According to PBEsol, at the ground state's structure, CaLaAlGeN4 [I-4] has an estimated depth of the Ce³⁺ 5d level below the conduction band edge of 0.57 eV.
At the PBEsol, at the ground state's structure level, BaLaYSiO<sub>3</sub>N<sub>2</sub> [Fmmm, #69] shows an estimated depth of the Ce³⁺ 5d level below the conduction band edge of 0.30 eV.
At the r2SCAN+U, at the ground state's structure level, SrLa2Y2Al2SiO12 [I41/acd] shows an estimated depth of the Ce³⁺ 5d level below the conduction band edge of 0.24 eV.
At the PBEsol, at the ground state's structure level, La<sub>5</sub>YSc<sub>4</sub>Al<sub>5</sub>SiO<sub>23</sub>N [C2, #5] (site: La1) shows an estimated depth of the Ce³⁺ 5d level below the conduction band edge of 0.38 eV.
At the PBEsol, at the ground state's structure level, Cs<sub>2</sub>BaSrBr<sub>6</sub> [P2<sub>1</sub>/c, #14] shows an estimated depth of the Ce³⁺ 5d level below the conduction band edge of 1.49 eV.
According to r2SCAN+U, at the ground state's structure, LaAl(BO<sub>3</sub>)<sub>2</sub> [R-3, #148] has an estimated depth of the Ce³⁺ 5d level below the conduction band edge of 0.99 eV.
At the r2SCAN+U, at the ground state's structure level, Y7H2O7F5 [R3] shows an estimated depth of the Ce³⁺ 5d level below the conduction band edge of 1.17 eV.
At the PBEsol, at the ground state's structure level, NaGdI<sub>4</sub> [P2/m, #10] shows an estimated depth of the Ce³⁺ 5d level below the conduction band edge of 0.75 eV.
At the PBEsol, at the ground state's structure level, K2GdBr5 [Pnma] shows an estimated depth of the Ce³⁺ 5d level below the conduction band edge of 1.14 eV.
At the PBEsol, at the ground state's structure level, BaCa(CO3)2 [P21/m] shows an estimated depth of the Ce³⁺ 5d level below the conduction band edge of 1.53 eV.
According to r2SCAN+U, at the ground state's structure, Cs<sub>2</sub>KLuH<sub>6</sub> [Fm-3m, #225] has an estimated depth of the Ce³⁺ 5d level below the conduction band edge of 1.03 eV.
According to r2SCAN+U, at the ground state's structure, RbGdZnSe<sub>3</sub> [Cmcm, #63] has an estimated depth of the Ce³⁺ 5d level below the conduction band edge of -0.08 eV.